| compound | symmetry | case | method | remark | surface energy [J/m²] |
|---|---|---|---|---|---|
| tetragonal Mg₄Cd₄Se₃S₅ | P4̄m2 | (201) facet | DFT (r2SCAN) | may be polar | 0.56 |
| tetragonal CsLuScThTe₂ | P4mm | (001) facet | DFT (r2SCAN) | - | 0.22 |
| double perovskite Pb₂MgTeO₆ | R3̄ | (011̄2) facet | r²SCAN+rVV10 | - | 1.11 |
| tetragonal Cu₂ZnHfS₄ | I4̄2m | (001) facet | DFT (r2SCAN) | may be polar | 1.28 |
| monoclinic BeZn₂Si₃As₆ | C2 | (100) facet | DFT (r2SCAN) | - | 0.87 |
| hexagonal CaMgPCl | P6₃mc | (0001) facet | DFT (r2SCAN) | may be polar | 0.61 |
| orthorhombic strontium thiogallate | Fddd | (211) facet | DFT (r2SCAN) | - | 0.49 |
| orthorhombic Mn₇Fe₅Ge₆ | Amm2 | (111) facet | DFT (r2SCAN) | - | 1.44 |